Hg2Si2O5 [C2, monoclinic] / r2SCANh / net magnetic moment μ 0.00 μ_B/atom
CsLu2F7 [Cmmm] / hybrid DFT (HSE06) / E_form -4.01 eV/atom